{"compound": "MoBr2 adsorbed on Mo/Si-terminated tetragonal MoSi2(110)", "method": "rev-vdW-DF2", "shortest bond from adsorbate Mo to surface Si [Å]": 2.34, "shortest bond from adsorbate Mo to surface Mo [Å]": 2.65, "shortest bond from adsorbate Br to surface Mo [Å]": 2.69, "longest Mo-Br bond length within the adsorbate [Å]": 2.55}